Calculated properties

| Formula | System | Theory | Remark | Impurity segregation energy with respect to a substitutional lattice site in bulk CoSi2 (negative if bound) [eV] |
|---|---|---|---|---|
| substitution of Si by Mn at the coincidence interface formed by the Si-terminated (111) surface of CoSi2 and the Ta-terminated (0001) surface of WC-type TaN | substituting on the most open Si site, one solute atom per 0.86 nm², matched at 7:12 surface cells, rotated by 10.9°, TaN strained by -2.2% and -2.2% | r²SCAN | not checked against measurements; an idealized interface, with no sites tried inside the TaN | 0.81 |